SrCaMgAsP (space group Cmc2_1, no. 36) was studied in r2SCAN+rVV10 shifted to the HSE06 gap, where its calculated onset above band gap equals 0.61 eV, its onset of direct absorption at 10 per μm equals 2.86 eV, its direct absorption at 589 nm equals 0.84 per μm and its efficiency of an ideal solar cell 0.5 μm thick by direct absorption equals 14.4 %.